Simulation summary

We ran B3LYP-D4/C-PCM with no outer waters on [Co(C6H5N3)(H2O)5]³⁺(aq) (octahedral, singlet, ligand bound by 1 ring N, protonated at ring N; ligand, in any protonation state: benzotriazole) and found that its d(Co–N_ring) is 1.903 Å, its shortest Co–Ow bond distance is 1.916 Å and its longest Co–water bond distance is 1.943 Å.